Computed values

compound  space group  case  theory  remark  result
non-crystalline SiO2 carrying 4.1 OH per nm² of surface  -  C atom (in a molecule with no bond to the surface; bonded to 2 H, C and S) of intact adsorbed BuSH, areal coverage of 0.69 per square nanometer  HSE06 ΔSCF on r2SCAN+rVV10 geometries  not checked against measurements; one small patch, and a learned potential made the glass; the surface is metastable, as it has a lower form  core-level C 1s binding-energy shift (relative to C bonded to 2 H, C and S in gaseous BuSH) 0.03 eV
ZnInGaO4 (indium gallium zinc oxide)  R3m  As_In defect, ordered structural model, uncharged defects at 1 × 10²⁶ m⁻³, orientation-averaged  PBEsol (partly with r2SCAN force constants) + T-matrix and Boltzmann transport  the same calculation in r2SCAN missed its lab check; the real, disordered material conducts heat much less well  phonon thermal conductivity at 300 K with mean free paths limited to 20 nm by boundary scattering 4.79 W/m-K; phonon thermal conductivity at 300 K with mean free paths limited to 100 nm by boundary scattering 7.99 W/m-K; phonon thermal conductivity at 300 K with mean free paths limited to 1000 nm by boundary scattering 13.2 W/m-K
amorphous Si3N4 film surface with NH2 and NH site densities of 4.3 and 4.3 nm⁻², respectively  -  reaction Ru(dmbd)(CO)3 → RuC9H10O3(NH2)* (in which the surface's Si-N bond parts, with what it took from the surface in brackets; Ru(dmbd)(CO)3 = tricarbonyl(2,3-dimethylbutadiene)ruthenium) at a full inhibitor layer of acetic acid (bound by AcOH + NH2* → C2H3O2* + NH3; 4.3 per nm²), less one molecule per cell,, supercell area of 1.16 nm²  optB88-vdW//r2SCAN+rVV10  not checked against measurements; its edge-sharing tetrahedra may be unusually reactive; one patch of a glass that a learned potential made; the slab has a lower form  E(adsorbed products) − E(separated reactants) -0.71 eV
bare ruthenium(0001)  -  HfCl4 adsorbed on a full inhibitor layer of benzenethiol (bound by PhSH → C6H5* + S* + ½ H2; 1.9 per nm²), supercell area of 1.57 nm²  transition-state theory on optB88-vdW//r2SCAN+rVV10  not checked against measurements; the inhibitors move aside, over an unknown barrier; with estimated vibrations  Arrhenius activation energy for molecular desorption (250 °C) 0.72 eV; 150 °C rate constant for desorption as the intact molecule, as log10(k/s⁻¹) 9.0; 250 °C rate constant for desorption as the intact molecule, as log10(k/s⁻¹) 10.6; 350 °C rate constant for desorption as the intact molecule, as log10(k/s⁻¹) 11.7
W  Im-3m  Mg on W's site at the coherent twin boundary on (112)  PBEsol on r2SCAN geometries  not checked against measurements; the reference site may not be converged  ΔE_seg (site adjacent to the fault plane, nearest position, negative = segregation favored) 0.092 eV; ΔE_seg (most favorable site near the fault, negative = segregation favored) -0.093 eV
gaseous MoCp(NH2)  -  name: amido(cyclopentadienyl)molybdenum  B2GP-PLYP-D3(BJ)//ωB97X-D3(BJ)  not checked against measurements  vertical ionization energy 6.19 eV; IE_ad 6.02 eV
clean (111) surface of iridium  -  C atom (in C6H18N3Si; bonded to 3 H and N; C-N 1.48 Å; one of 5 alike) of reacted SiH(NMe2)3 (split into C6H18N3Si (on Ir) and H (on Ir)), areal coverage of 0.98 per square nanometer  r2SCAN ΔSCF on r2SCAN+rVV10 geometries  not checked against measurements; other products may be lower  chemical shift ΔE_b of the C 1s core level, vacuum-referenced by adding the adsorbate-free surface's work function, relative to C bound to 3 H and N in an isolated HSi(NMe2)3 molecule -0.18 eV; initial-state part of the C 1s shift (relative to C bonded to 3 H and N in gaseous SiH(NMe2)3, after adding the adsorbate-free surface's work function) 2.06 eV; final-state (screening) part of the C 1s shift (relative to C bonded to 3 H and N in gaseous SiH(NMe2)3, after adding the adsorbate-free surface's work function) -2.24 eV
reaction Ni(acac)2* + H* → Ni(acac)* + Hacac* on Ni/Si-terminated NiSi(111)  -  Hacac: acetylacetone (enol), acac: acetylacetonate  rev-vdW-DF2  this method missed its lab check; an adsorbed state has a lower form, perhaps behind a barrier; only an estimate, as no saddle converged  reaction barrier referenced to the separately adsorbed reactants 0.71 eV
bare (001)-oriented monoclinic HfO2 surface  -  ordered monolayer of the phosphonic acid C11H25O3P (R-PO(OH)2 → RPO3H* + H*, R = undecyl, H* on a surface anion), coverage 2.53 molecules nm⁻², 2 per surface cell  rev-vdW-DF2  this kind of calculation missed its lab check; such changes were mostly too negative; protons moved, so the layer isn't quite the equation's product; includes a rearrangement of the surface  Φ_coated − Φ_uncoated (step in E_vac at zero band bending) -2.00 eV
Si (silicon)  -  Ge_Si–N_i complex, charge 0, Cs symmetry, local vibrational mode: the highest of 3 found about its light atoms  PBEsol at r2SCAN's lattice  further local modes may be missing  harmonic frequency calculated in the 64-atom host supercell with one k-point 884 cm⁻¹
W_6 on O-terminated TiN(111), O filling every site of the next N layer  -  most stable configuration found, no reaction with the surface  r2SCAN+rVV10  this method missed its lab check; an idealized termination  binding energy per atom relative to isolated adatoms (positive = bound) 1.44 eV; dissociation energy for loss of one atom as an isolated adatom 2.34 eV; energy per atom relative to the bulk metal 3.04 eV; mean adsorption energy per atom relative to free atoms (positive = exothermic) 5.31 eV
initially bare GaN(10-10), after adsorbing 3.0 HCl per nm²  -  reaction HCl(g) → HCl(surface, split or whole), 0.99 nm² cell  r2SCAN+rVV10  not checked against measurements  mean energy change of the reaction on going from zero to this coverage -3.22 eV; incremental reaction energy, averaged from 2.0 per nm² up to this coverage -2.97 eV
As-site-doped GaAs (F-43m) with 6.9×10²⁰ Si atoms per cm³ (3.12% of that sublattice)  -  neutral dopants on a regular lattice, r2SCAN cell of the dopant-free crystal, SOC off  TASK on r2SCAN geometries  not checked against measurements  Fermi-surface band velocity as a fraction of the undoped band's, corrected for folding by the dopant superlattice 1.01; spectral weight of the unfolded band at the Fermi surface 92 %; silicon admixture in the band at the Fermi energy 4.3 %; host band weight on the substitution site before doping (at the Fermi surface) 2.3 %
glassy Ta2O5  -  reaction Ta-O + HF → Ta-F + H-O of one molecule with one Ta-O bond, before gas exposure, at one 2.06 Å bond chosen for a low TS, where the attacked Ta is 5-fold coordinated by O and the leaving O is 2-fold coordinated by Ta with a bond angle of 139°  r2SCAN+rVV10  a learned potential made the glass  partial charge of the attacked tantalum from Bader analysis 2.92 e; QTAIM charge of the leaving O atom -1.13 e
wurtzite beryllia  P63mc  H_i–H_i complex, most stable configuration of each charge state  DD-r2SCAN  the pair may not be bound; not checked against measurements  (0/-2) level relative to the valence band maximum 8.24 eV; pressure coefficient of ε(0/-2) − E_V 21 meV/GPa; shift per unit pressure of the (0/-2) trap depth measured from the conduction band edge, E_C − E_T 29 meV/GPa
the reaction CCCHCCC* → CHCCC* + C2* on Mo(321)  -  -  harmonic transition-state theory on RPBE//rev-vdW-DF2  -  log10(k_f/s⁻¹) at 200 °C 5.1; log10(k_f/s⁻¹) at 300 °C 6.5; log10(k_f/s⁻¹) at 400 °C 7.5; common logarithm of the rate constant of the back reaction in s⁻¹ per site, at 300 °C and unit coverages 1.2
the first intermediate in the aqueous cleavage of the Si-Si bond of SiH(OH)-SiH2 in the ring SiH(OH)(SiH2)4 (a cluster model of amorphous silicon) by HF2⁻  -  3 further explicit waters, etchant at 1 mol/L, associative path; at this point: adduct  ωB97M-V/SMD//B3LYP-D4  -  Si–Si(leaving group) Wiberg bond index 0.95; IAO charge on the central Si atom 0.75 e; IAO partial charge of the leaving silicon atom 0.19 e; Wiberg bond index (WBI) for the new Si-F bond 0.33
hydroxylated α-Al2O3(0001) (15.3 bridging OH/nm²)  -  C atom (bonded to 2 H, C and Al; one of 3 alike) of intact adsorbed AlEt3, areal coverage of 0.73 per square nanometer  r2SCAN ΔSCF on r2SCAN+rVV10 geometries  not checked against measurements  carbon 1s core-electron binding energy shift (ΔCEBE) from C bonded to 2 H, C and Al in an isolated Al(C₂H₅)₃ molecule -1.82 eV; initial-state part of the C 1s shift (relative to C bonded to 2 H, C and Al in gaseous AlEt3) -0.94 eV; final-state (screening) part of the C 1s shift (relative to C bonded to 2 H, C and Al in gaseous AlEt3) -0.88 eV
orthorhombic (oIII, Pca2_1) HfO2 with 4.69% of its oxygen sites left vacant without charge compensation  -  no applied stress or strain, modeled with a Hf32O61 cell  DFT (r2SCAN)  not checked against measurements  isotropic aggregate bulk modulus, (K_V + K_R)/2 209 GPa; arithmetic mean of the Voigt and Reuss shear moduli 114 GPa
cyclo[CH2CH2CHCHCH] adsorbed on Rh(111)  -  -  rev-vdW-DF2  this method missed its lab check  formation energy relative to CH4(g) and H2(g) 3.59 eV
gas-phase reaction Al(iPr-amd)I2 → AlHI2 + CH3CH(CH3)NC(CH3)NC(CH3)CH3  -  iPr-amd: N,N'-diisopropylacetamidinate  RPBE//PBE0-D3(BJ)  the same calculation in ωB97M-V missed its lab check on main-group barriers; the saddle lies below the separated products; a bond opens before this saddle, over an unknown barrier  ΔH‡ at 298 K for one step 173.2 kJ/mol
Ge (germanium)  -  F_i defect, charge state -1  r2SCAN + T-matrix  not checked against measurements  ν_res for phonon scattering 1.9 THz